Calculated properties

crystal	symmetry	system	theory	remark	result
TiSi2	Fddd	K migration by the vacancy mechanism, on Si's site, paired with a vacancy of Si, axes a < b < c	r2SCAN	-	Bader charge of K (at the transition state) 0.45 e; magnetic moment of K (at the transition state) 0 μB; relaxation volume (at the transition state) 15.4 Å³; shortest K-Ti distance (at the transition state) 2.66 Å; shortest K-Si distance (at the transition state) 2.80 Å
the aqueous cleavage of the Si-C bond of Si(OH)3-CH2OH (a cluster model of a low-k film, as made or after a plasma) by HF2⁻	-	3 further explicit waters, etchant at 1 mol/L, associative path	LC-ωPBE-D3(BJ)/SMD//B3LYP-D4	this method missed its lab check	Gibbs energy of the reactant complex relative to the separated reactants (25 °C) 14.1 kJ/mol
ligand exchange between [TaF(OH)$_5$]⁻ and HF yielding [TaOF$_2$(OH)$_2$(H$_2$O)]⁻ and H$_2$O in aqueous solution	-	-	r2SCAN-D4/SMD//B3LYP-D4 with no outer waters	not checked against measurements, and ωB97M-V/SMD's mean absolute error on binding constants is 9.3 log units	log10 of the equilibrium constant at 25 °C 10.7
free-standing 1T-PtS$_2$ monolayer with Fe at the Pt site	-	-	HSE06	such values missed their lab check	transition level above valence band (0/-1) 1.45 eV; transition level below conduction band (0/-1) 1.24 eV; transition level relative to the vacuum level (0/-1) -5.56 eV
amorphous In-Ga oxide (In:Ga = 3:1)	-	O atom (bonded to 2 In and 1 Ga; 2.75 Å from the defect) at interstitial H (charge +1; as a hydroxyl; nearest metals Ga at 2.2 Å, In at 2.6 Å, In at 3.0 Å, Ga at 3.1 Å and In at 3.2 Å)	LAK on r2SCAN geometries	such values missed their lab check; a learned potential made the glass	quadrupole coupling C_Q of ¹⁷O 4.74 MHz
Si	-	pair made of substitutional Ge and an interstitial Cu atom, charge 0, spin 1/2, about C2v symmetry, nucleus: Si with 4 Si at 2.35 to 2.36 Å, 4.8 Å from the atom with the most spin, mean of 2 alike	PBEsol on HSE06 geometries	probably depends on the cell's size; the isotropic part lacks core polarization	isotropic ²⁹Si hyperfine coupling a -53.4 MHz; axial ²⁹Si hyperfine coupling b (A∥ = a + 2b) -1.60 MHz
Ir(111) (clean surface)	-	C atom (bonded to 3 H and C; one of 8 alike) of intact adsorbed Ti(OiPr)4, areal coverage of 0.63 per square nanometer	r2SCAN ΔSCF on r2SCAN+rVV10 geometries	its lab check passed, but had no case like this	core-level C 1s binding energy (from the Fermi level, calibrated to one measured line) 284.71 eV
sapphire (Al$_2$O$_3$)	-	substitutional Hg impurity at the Al site, charge +1, spin 1, about C3 symmetry, nucleus: O with 4 Al at 1.84 to 2.01 Å, 4.2 Å from the atom with the most spin, mean of 3 alike	HSE06	-	principal ¹⁷O hyperfine value (smallest in size) -1.16 MHz; principal ¹⁷O hyperfine value (middle in size) -1.26 MHz; principal ¹⁷O hyperfine value (largest in size) -7.09 MHz; core-polarization part of the isotropic ¹⁷O hyperfine coupling 1.54 MHz
AlN	-	pair made of a substitutional Mg impurity at the Al site and a substitutional Si impurity at the Al site, charge +1, spin 1/2, about C1 symmetry, nucleus: Mg with 4 N at 1.98 to 2.24 Å, part of the defect, 2.24 Å from the atom with the most spin	DD-PBE0 on HSE06 geometries	the isotropic part lacks core polarization	isotropic ²⁵Mg hyperfine coupling a 8.86 MHz; axial ²⁵Mg hyperfine coupling b (A∥ = a + 2b) -1.81 MHz
Rh(111) (clean)	-	band of the C-C stretch of CH3 bonded to C (one mode per cell) at the reacting site before the step Et* + H* → C2H6 (earlier: C2H6 dissociates at a bond to H), 1.0 nm² supercell	r2SCAN+rVV10	-	mean length of the stretching bonds 1.517 Å; Cartesian force constant between the bond's two atoms (along the bond) 18.4 eV/Å²; share of the named motion in the band 77 %
amorphous InGaZnO_x (In/Ga/Zn molar ratio 1/3/6)	-	Zn atom (neighbours O at 1.99, 2.00 and 2.03 Å; H at 1.61 Å; nearest metal Zn at 2.89 Å; 1.61 Å from the defect) at an O vacancy holding one H (charge -1; as H on metal; the missing O was bonded to 2 Ga and 2 Zn; nearest metals Zn at 1.8 Å, Zn at 2.2 Å, Ga at 2.7 Å, Ga at 3.1 Å and Ga at 3.4 Å)	r2SCAN	such values missed their lab check; a learned potential made the glass; it may ionize in a larger cell; metals trap two of the electrons, and in HSE06 such forms are almost never as stable as charge +1	quadrupole coupling C_Q of ⁶⁷Zn 33.5 MHz; field-gradient asymmetry η 0.46
WSi$_2$	#139	stoichiometric composition	RPBE + transition-state theory with r2SCAN vibrations	the same calculation in r2SCAN missed its lab check on diffusion in compounds; may not be converged with the cell's size; a lower path may exist	Arrhenius activation energy at 300 °C of the net-transport (not tracer) diffusivity of Si (along c) 2.84 eV; log10 of the net-transport (not tracer) diffusivity of Si in cm²/s at 100 °C (along c) -39.1; log10 of the net-transport (not tracer) diffusivity of Si in cm²/s at 300 °C (along c) -25.7; log10 of the net-transport (not tracer) diffusivity of Si in cm²/s at 400 °C (along c) -22.0
amorphous Ga-Zn oxide (Ga:Zn = 1:1)	-	O atom (neighbours Ga at 1.83 Å (which has 4 O), Zn at 1.92 Å (4 O), Zn at 2.00 Å (3 O); 3.23 Å from the defect) at an O vacancy (charge 0; the missing O was bonded to 4 Zn; nearest metals Zn at 1.8 Å, Zn at 1.8 Å, Zn at 1.9 Å, Zn at 3.0 Å and Ga at 3.3 Å)	r2SCAN	not checked against measurements; a learned potential made the glass; with the core hole its sign may differ	initial-state O 1s binding-energy shift (relative to its element's mean in the defect-free film) -0.49 eV; initial-state O 1s binding-energy shift (relative to the same atom without the defect) -0.41 eV
a free-standing (001) film of 2 cation layers cut from monoclinic (P21/c) Hf0.5Zr0.5O2	-	Hf and Zr in alternate planes, with 2 H2O taken up on each face per 27 Å² cell	PBEsol on r2SCAN+rVV10 geometries	not checked against measurements	energy relative to the bulk monoclinic (P21/c) phase and free H2O at 0 K -115.7 meV per cation
GeO2 on Ge(001)	-	Ge atom (bonded to 3 O at 1.75 to 1.76 Å and 1 Ge at 2.47 Å; 1.4 Å from the defect's centre; 1.0 Å into the amorphous GeO2 from the interface) at an O vacancy (charge 0; 0.1 Å into the amorphous GeO2 from the interface) in a stack	r2SCAN ΔSCF on HSE06 geometries	atoms' shifts narrowly missed their lab check; one small model of the interface; includes this model's interface dipole	core-level Ge 2p binding-energy shift (relative to the mean line inside the Ge without the defect) 1.31 eV
a shorted capacitor of polar (Pca21) ZrO2 (001) between Re(0001) electrodes	-	8 cation planes thick, hcp Re strained to fit the film, abrupt single-domain model, polarization counted from cubic fluorite	PBEsol with a finer k-mesh on r2SCAN+rVV10 geometries	the same calculation in HSE06 missed its lab check; the electrode is strained by up to 6.0%	electron barrier (interface that the polarization points toward) 2.01 eV; hole barrier (interface that the polarization points toward) 1.86 eV
defect complex V_O + 2 H near the heterointerface of an amorphous Al$_2$O$_3$ film on amorphous SiO$_2$	-	in the amorphous SiO$_2$, 1.7 Å away from interface 1	HSE06	one site in one model	net spin moment (charge state +2) 0.00 μB
reaction AlH3(N(CH3)3)* → AlH3* + N(CH3)3* on Al-terminated Al3Ti(110) precovered with 3.6 CH3CH(CH3)O per nm²	-	1.4 nm² surface supercell	optB88-vdW//rev-vdW-DF2	the same calculation in rev-vdW-DF2 missed its lab check on clean surfaces' barriers; the layer rearranges into a higher form than its reference, and a lower one may exist; the barrier may be far too high, as the top wasn't joined to the reactant; no saddle, as the path falls straight to the products	energy of the proposed path's top above the adsorbed reactant 0.58 eV; energy of the proposed path's top relative to the gas-phase reactant -0.21 eV
Cu	Fm-3m	Co-B pair (Co on Cu's site and interstitial B), 108-site supercell, 3.06 Å apart, sharing 3 host neighbours, B beside 6 Cu	PBEsol on rescaled r2SCAN geometries	not checked against measurements; the lone B has another site of nearly the same energy	binding energy (positive if they attract) 0.028 eV
monoclinic ZrO$_2$	#14	substitutional Cl impurity at the O site, O site in a shell of 3 Zr, mean radius 2.09 Å, charge states +3 and +2 with net moments of 0 μB and 1 μB respectively, the +2 state being metastable	r2SCAN	it has rearranged away from the named sites; the same atoms are lower as another defect; one charge is never the lowest (negative U); one charge would lose its carrier to a band; such energies were too low in their lab check	vertical emission energy if radiative (electron capture at charge +3) 1.04 eV
product complex of the gas-phase protolysis Cu(P(CH3)3)Cp + HCOOH → Cu(P(CH3)3)(HCOO) + CpH	-	S = 0	ωB97M-V//ωB97X-D3(BJ)	not checked against measurements	enthalpy at 298 K relative to the separated reactants -45.6 kJ/mol
(OH$_2$)_Se in free-standing monolayer 2H-WSe$_2$	-	-	rev-vdW-DF2	depends on the cell's size; the same atoms are lower as another defect; such values missed their lab check	transition level above valence band (0/-1) 1.81 eV; transition level below conduction band (0/-1) -0.21 eV; transition level relative to the vacuum level (0/-1) -3.50 eV
amorphous SiO$_2$ with a monoclinic HfO$_2$(001) overlayer	-	O atom (bonded to 1 Si at 1.62 Å and 2 Hf at 2.08 to 2.48 Å; 2.8 Å from the defect's centre; 0.2 Å into the monoclinic HfO2 from the interface) at an O vacancy (charge 0; 0.6 Å into the amorphous SiO2 from the interface) in a stack	HSE06 ΔSCF	atoms' shifts narrowly missed their lab check; one small model of the interface	core-level O 1s binding-energy shift (relative to the mean line inside the monoclinic HfO2 without the defect) 0.41 eV
HCHO adsorbate on Al/Cu-terminated η2-CuAl(001) slab (axes b < c < a)	-	-	rev-vdW-DF2	-	shortest bond from adsorbate C to surface Al 2.06 Å; shortest bond from adsorbate O to surface Al 1.75 Å; longest C-H bond length within the adsorbate 1.11 Å; C-O bond length within the adsorbate 1.42 Å
third intermediate in the aqueous cleavage of the Si-N bond of SiF3-NHSi(OH)3 (a cluster model of silicon nitride) by F⁻	-	3 further explicit waters, etchant at 1 mol/L, associative path; at this point: adduct	ωB97M-V/SMD//B3LYP-D4	-	Si-N Wiberg bond order (bond to the leaving group) 0.41; intrinsic atomic orbital charge on the central Si 1.96 e; intrinsic atomic orbital charge on the leaving N -0.97 e; Si-O Wiberg bond order (new bond) 0.54
amorphous InGaZnO_x (In/Ga/Zn molar ratio 3/1/1)	-	O atom (bonded to 2 In and 1 Zn; 3.83 Å from the defect) at an O vacancy holding one H (charge +1; as H on metal; the missing O was bonded to 3 In and 1 Zn; nearest metals In at 2.1 Å, In at 2.2 Å, Zn at 2.6 Å, In at 2.7 Å and Zn at 2.9 Å)	r2SCAN	such values missed their lab check; a learned potential made the glass	quadrupole coupling C_Q of ¹⁷O 6.05 MHz; field-gradient asymmetry η 0.11
gas-phase oxygen transfer Ir(EtCp)(CO) + N2O → IrO(EtCp)(CO) + N2	-	-	ωB97X-D3(BJ)	-	activation entropy at 298 K and 1 bar (from separated reactants, triplet path) -162.4 J/(mol K); zero-point contribution to the activation enthalpy (from separated reactants, triplet path) -2.5 kJ/mol
HfO2	Pca21	Ti on Hf's site next to a vacancy of O, charge -1, spin 1/2, on the O site with 4 Hf at a mean 2.18 Å, about C1 symmetry, nucleus: O with 2 Hf at 2.00 to 2.07 Å and 1 Ti at 2.13 Å, 2.13 Å from the atom with the most spin	HSE06	the electron may be partly the host's own	principal ¹⁷O hyperfine value (smallest in size) 2.84 MHz; principal ¹⁷O hyperfine value (middle in size) 3.27 MHz; principal ¹⁷O hyperfine value (largest in size) -4.30 MHz; core-polarization part of the isotropic ¹⁷O hyperfine coupling 1.09 MHz
c-In$_2$O$_3$	-	substitutional Pd impurity at the In site, charge 0, spin 1/2, on the In site with 6 O at a mean 2.18 Å, about Ci symmetry, nucleus: In with 6 O at 2.14 to 2.24 Å, 3.35 Å from the atom with the most spin, mean of 2 alike, the higher in axial coupling's size of 2 such	HSE06	-	net spin on the atom (in its Voronoi cell) 0.000 electrons; net s spin on the atom (in its PAW sphere) -0.001 electrons
the gas-phase reaction WF6 + Si(NH2)(OSiH3)3 → W(NH2)F5 + SiF(OSiH3)3	-	second reactant: a molecular model of an amino group on oxide; surface modeled: silicon oxynitride	PW6B95-D3(BJ) on a saddle from the learned potential OrbMol-v2	not checked against measurements; DFT didn't confirm this saddle	transition-state electronic energy relative to the separated reactants (singlet path, step 2 of 2) 17.5 kJ/mol
amorphous In-Ga-Zn oxide (In:Ga:Zn = 1:3:2)	-	O atom (bonded to 1 In, 1 Ga and 2 Zn; 3.66 Å from the defect) at an O vacancy holding one H (charge -1; as H on metal; the missing O was bonded to 2 Ga and 2 Zn; nearest metals Ga at 1.8 Å, Zn at 2.2 Å, Ga at 2.4 Å, Zn at 3.3 Å and Ga at 3.6 Å)	HSE06 on r2SCAN geometries	such values missed their lab check; a learned potential made the glass; metals trap two of the electrons, and in HSE06 such forms are almost never as stable as charge +1	quadrupole coupling C_Q of ¹⁷O 3.54 MHz
Bi_5 cluster on the clean distorted cubic TaN(100) surface	-	most stable cluster geometry obtained, surface reaction not included	RPBE	the same calculation in r2SCAN+rVV10 missed its lab check; a larger cell may hold a lower, longer shape; a soft, vacancy-free slab, unlike the real crystal	binding energy per atom against isolated adatoms (positive if bound) 0.37 eV; energy to detach one atom as an isolated adatom 0.11 eV